{"compound": "Sc2CoIn", "space_group": "P4/mmm", "system": "(110) surface, 8.9 Å film", "method": "DFT-r2SCAN", "net magnetic moment μ [μ_B/atom]": 0.1}